First-principles data

harmonic transition-state theory on RPBE//rev-vdW-DF2 predicts that the surface reaction N2H4(ads) + O(ads) → NH2NH(ads) + OH(ads) on Mo(110) bearing 10.7 preadsorbed O per nm² (1.12 nm² cell) (remark: the layer has a lower arrangement that the search missed; the layer rearranges into a higher form than its reference, and a lower one may exist) has a common logarithm of the rate constant of the forward reaction in s⁻¹ per site, at 200 °C and unit coverages of -3.1, a common logarithm of the rate constant of the forward reaction in s⁻¹ per site, at 300 °C and unit coverages of -0.4, a common logarithm of the rate constant of the forward reaction in s⁻¹ per site, at 400 °C and unit coverages of 1.6 and a base-10 logarithm of the per-site reverse rate constant in s⁻¹ at 300 °C and unit coverages of -1.2.
harmonic transition-state theory on r2SCAN+rVV10//rev-vdW-DF2 gives Ir(CH3)F5* + H* -> IrF5* + CH4* on Al/Ir-terminated IrAl (110) (remark: the same calculation in rev-vdW-DF2 missed its lab check on barriers; only an estimate, as no saddle converged) a common logarithm of the rate constant of the forward reaction in s⁻¹ per site, at 200 °C and unit coverages of 1.2, a common logarithm of the rate constant of the forward reaction in s⁻¹ per site, at 300 °C and unit coverages of 3.6, a common logarithm of the rate constant of the forward reaction in s⁻¹ per site, at 400 °C and unit coverages of 5.2 and a base-10 logarithm of the per-site reverse rate constant in s⁻¹ at 300 °C and unit coverages of -5.4.
harmonic transition-state theory on RPBE//rev-vdW-DF2 predicts that the reaction AlHI* → AlH* + I* on Al-terminated θ-CuAl2(001) has a log₁₀ of the forward rate constant kf (s⁻¹) at 200 °C of 10.3, a log₁₀ of the forward rate constant kf (s⁻¹) at 300 °C of 10.7, a log₁₀ of the forward rate constant kf (s⁻¹) at 400 °C of 10.9 and a base-10 logarithm of the per-site reverse rate constant in s⁻¹ at 300 °C and unit coverages of 10.2.
harmonic transition-state theory on RPBE//rev-vdW-DF2 predicts that the elementary step CH3NH* → CH3N* + H* on Si-terminated MoSi2(10-11) (hexagonal phase) has a log₁₀ of the forward rate constant kf (s⁻¹) at 200 °C of 1.8, a log₁₀ of the forward rate constant kf (s⁻¹) at 300 °C of 3.9, a log₁₀ of the forward rate constant kf (s⁻¹) at 400 °C of 5.3 and a base-10 logarithm of the per-site reverse rate constant in s⁻¹ at 300 °C and unit coverages of 4.1.
harmonic transition-state theory on optB88-vdW//rev-vdW-DF2 gives the reaction Ir(MeCp)(chd)* + O* → Ir(cyclo[CH2CHCHCHCHCH])(MeCp)* + OH* on Ir(111) (chd: 1,3-cyclohexadiene) (remark: the same calculation in rev-vdW-DF2 missed its lab check on barriers) a common logarithm of the rate constant of the forward reaction in s⁻¹ per site, at 200 °C and unit coverages of 1.2, a common logarithm of the rate constant of the forward reaction in s⁻¹ per site, at 300 °C and unit coverages of 3.5, a common logarithm of the rate constant of the forward reaction in s⁻¹ per site, at 400 °C and unit coverages of 5.1 and a base-10 logarithm of the per-site reverse rate constant in s⁻¹ at 300 °C and unit coverages of -15.6.
harmonic transition-state theory on r2SCAN+rVV10//rev-vdW-DF2 gives the reaction chain-C6* → CCCC* + C2* on Si-terminated C54-TiSi2(111) (chain-C6: a chain of bare carbon atoms) (remark: the same calculation in rev-vdW-DF2 missed its lab check on barriers; the surface itself rearranges) a log₁₀ of the forward rate constant kf (s⁻¹) at 200 °C of 3.1, a log₁₀ of the forward rate constant kf (s⁻¹) at 300 °C of 4.9, a log₁₀ of the forward rate constant kf (s⁻¹) at 400 °C of 6.2 and a base-10 logarithm of the per-site reverse rate constant in s⁻¹ at 300 °C and unit coverages of 10.8.
harmonic transition-state theory on r2SCAN+rVV10//rev-vdW-DF2 gives the reaction CH3C(C)C(CH2)CH2* + O* → CH3C(C)C(CH)CH2* + OH* on Ru(10-15) (remark: the same calculation in rev-vdW-DF2 missed its lab check on barriers; a much lower path may exist) a common logarithm of the rate constant of the forward reaction in s⁻¹ per site, at 200 °C and unit coverages of -7.5, a common logarithm of the rate constant of the forward reaction in s⁻¹ per site, at 300 °C and unit coverages of -3.9, a common logarithm of the rate constant of the forward reaction in s⁻¹ per site, at 400 °C and unit coverages of -1.4 and a base-10 logarithm of the per-site reverse rate constant in s⁻¹ at 300 °C and unit coverages of -0.1.
harmonic transition-state theory on r2SCAN+rVV10//rev-vdW-DF2 gives conversion of the ring species cyclo[CH2CHCHCHCHCHCHCH]* to cyclo[CHCHCHCHCHCHCHCH]* with release of H* onto Cu(111) (remark: the same calculation in rev-vdW-DF2 missed its lab check on barriers) a log₁₀ of the forward rate constant kf (s⁻¹) at 200 °C of 5.1, a log₁₀ of the forward rate constant kf (s⁻¹) at 300 °C of 6.6, a log₁₀ of the forward rate constant kf (s⁻¹) at 400 °C of 7.7 and a base-10 logarithm of the per-site reverse rate constant in s⁻¹ at 300 °C and unit coverages of 3.0.